First-principles data

NiTa2Te2O10 in P-1 by r2SCAN+U and HSE06 => high-frequency dielectric constant 4.59, ε_ion 17.3, real part of the refractive index 2.14, refractive index anisotropy (Δn) 0.197, reflectance in the transparent region below the gap 0.132, electronic dipole polarizability 24.5 Å³ per formula unit
barium strontium calcium telluride Ba3SrCa2Te6 in C2/m, hole-type charge carriers by HSE06 + spin-orbit coupling => thermoelectric power (TEP) at 900 K with doping of 1e+18 per cubic centimetre 609 uV/K, thermoelectric power (TEP) at 900 K with doping of 1e+19 per cubic centimetre 412 uV/K, thermoelectric power (TEP) at 900 K with doping of 1e+20 per cubic centimetre 222 uV/K, thermoelectric power (TEP) at 900 K with doping of 1e+21 per cubic centimetre 74 uV/K
CaZnGeO4 in Cmcm, absolute temperature 300 K by r²SCAN => phonon frequency below which 50% of the heat is carried 70 1/cm, phonon frequency below which 90% of the heat is carried 190 1/cm
B2 rhodium aluminide in Pm-3m by r2SCAN + spin-orbit coupling (remark: The undoped crystal's own electrons and holes change the coefficient by 10 μV/K or more up to 10²¹ per cm³ at 300 K, up to 10²¹ at 600 K and up to 10²¹ at 900 K, and the second set's often at heavier doping and lower temperature too. Those values, of which some even have their sign reversed, hang on the overlap, and on giving electrons and holes the same relaxation time. HSE06 gives these bands no gap) => intrinsic S at 300 K -3 uV/K, intrinsic S at 600 K -8 uV/K, intrinsic S at 900 K -13 uV/K
lanthanum yttrium vanadium oxide LaY3V4O16 in C222 by r²SCAN (remark: signs depend on the cell's orientation) => purely electronic Pockels coefficient r41 -0.08 pm/V, purely electronic Pockels coefficient r52 -0.07 pm/V, purely electronic Pockels coefficient r63 -0.07 pm/V
calcium platinum oxide Ca6PtO8 in Fm-3m, absolute temperature 300 K by r²SCAN => median heat-carrier MFP 67 nm, median heat-carrier speed 3.4 km s⁻¹, median lifetime of the phonons responsible for heat conduction 19 ps
MnVF4 in P21/c by r2SCAN+U => mean on-site force constant Φii of Mn 164 N/m, mean on-site force constant Φii of V 246 N/m, mean on-site force constant Φii of F 107 N/m
SrSnSiO5 in C2/c, absolute temperature 300 K by r²SCAN => lattice thermal conductivity 2.9 W/mK, lattice thermal conductivity without isotope scattering 3.0 W/mK, κ_lat (grain size 100 nm) 2.3 W/mK, phononic thermal diffusivity 1.3 mm²/s, CV per unit volume 2.29 MJ/(m³ K), heat-capacity-weighted anharmonic linewidth (% of frequency) 3.0
potassium tetrafluoroaurate in I4/mcm, hole-type charge carriers by HSE06 + spin-orbit coupling (remark: The holes are so heavy that they may hop rather than move in bands, which the calculation assumes) => maximum PF/τ at 300 K 18 ×10¹⁰ W/(m K² s), maximum PF/τ at 600 K 17 ×10¹⁰ W/(m K² s), maximum PF/τ at 900 K 14 ×10¹⁰ W/(m K² s)
Na2SeO4 in Fddd by r²SCAN => Na-projected ⟨ωph⟩ 180 1/cm, Se-projected ⟨ωph⟩ 335 1/cm, O-projected ⟨ωph⟩ 436 1/cm
bismuth tantalum oxide BiTa7O19 in P6_322 by r²SCAN (remark: signs depend on the cell's orientation) => purely electronic Pockels coefficient r41 0.00 pm/V
tantalum boride Ta3B4 in Immm by r²SCAN => mean on-site force constant Φii of Ta 336 N/m, mean on-site force constant Φii of B 235 N/m
strontium aluminum molybdenum oxide Sr4Al6MoO16 in I-4m2, n-type carriers by HSE06 + spin-orbit coupling (remark: The electrons are so heavy that they may hop rather than move in bands, which the calculation assumes) => thermoelectric power (TEP) at 600 K with doping of 1e+18 per cubic centimetre -727 uV/K, thermoelectric power (TEP) at 600 K with doping of 1e+19 per cubic centimetre -529 uV/K, thermoelectric power (TEP) at 600 K with doping of 1e+20 per cubic centimetre -330 uV/K, thermoelectric power (TEP) at 600 K with doping of 1e+21 per cubic centimetre -123 uV/K
demicheleite-(I) (BiSI) in Pnma, at 300 K by r2SCAN+rVV10 => median speed of heat-carrying phonons along the lowest-κ direction 0.72 km s⁻¹, median τ of heat-carrying phonons along the direction of lowest κ 12 ps
TiTaB2 in Amm2 by PBEsol + spin-orbit coupling => resistivity at 300 K with current parallel to a 6.6 μΩ cm, electrical resistivity along the b axis at 300 K 19 μΩ cm, electrical resistivity along the c axis at 300 K 20 μΩ cm
sodium beryllium antimonide NaBeSb in P6_3/mmc, Sb 3d5/2 by HSE06 => core-level binding energy referenced to the VBM 524.36 eV
CdGa4P4S in R3m, n-type carriers by r2SCAN + spin-orbit coupling => maximum PF/τ at 300 K 22 ×10¹⁰ W/(m K² s), maximum PF/τ at 600 K 57 ×10¹⁰ W/(m K² s), maximum PF/τ at 900 K 98 ×10¹⁰ W/(m K² s)
arsenic dioxide in Pnma, absolute temperature 300 K by r2SCAN+rVV10 => 3rd-order/2nd-order force ratio in percent for thermal displacements with classical statistics 15, four-phonon share of heat-carrying phonon scattering in per cent 17, percentage contribution of tunneling to thermal conductivity 11
Cu2Ga2TeS3 in C2 by r2SCAN + spin-orbit coupling (remark: The undoped crystal's own electrons and holes change the coefficient by 10 μV/K or more up to 10¹⁸ per cm³ at 900 K, and the second set's often at heavier doping and lower temperature too. Those values hang on the gap, and on giving electrons and holes the same relaxation time. r2SCAN usually makes a gap too narrow. HSE06 gives these bands a gap of 1.74 eV) => intrinsic carrier density at 600 K 1.9e+15 cm⁻³, intrinsic carrier density at 900 K 1e+17 cm⁻³
vanadium carbide V8C7 in P4_332, absolute temperature 300 K by r²SCAN => 50% thermal conductivity accumulation frequency at 100 nm grain size 141 1/cm, 90% thermal conductivity accumulation frequency at 100 nm grain size 234 1/cm
lithium zinc germanate in Pmn2_1, absolute temperature 300 K by r²SCAN => median heat-carrier MFP 84 nm, median heat-carrier speed 3.0 km s⁻¹, median lifetime of the phonons responsible for heat conduction 25 ps
thallium(I) oxide in R-3m by HSE06 + spin-orbit coupling => intrinsic σ/τ along the a axis at 600 K 0.0058 ×10¹⁸ per Ω m s, intrinsic σ/τ along the a axis at 900 K 0.17 ×10¹⁸ per Ω m s, ratio of c-axis electrical conductivity to relaxation time at 600 K without doping 0.0034 ×10¹⁸ per Ω m s, ratio of c-axis electrical conductivity to relaxation time at 900 K without doping 0.10 ×10¹⁸ per Ω m s
zinc silicate in I-42m, n-type carriers by HSE06 + spin-orbit coupling => maximum PF/τ at 300 K 2.6 ×10¹⁰ W/(m K² s), maximum PF/τ at 600 K 7.1 ×10¹⁰ W/(m K² s), maximum PF/τ at 900 K 13 ×10¹⁰ W/(m K² s)
NiCo2SiO4 in Cm by r2SCAN+U => phonon contribution to the Helmholtz free energy (T = 50 K) 70 meV/atom, phonon contribution to the Helmholtz free energy (T = 100 K) 68 meV/atom, phonon contribution to the Helmholtz free energy (T = 200 K) 58 meV/atom, phonon contribution to the Helmholtz free energy (T = 298 K) 41 meV/atom, phonon contribution to the Helmholtz free energy (T = 600 K) -47 meV/atom, phonon contribution to the Helmholtz free energy (T = 1000 K) -219 meV/atom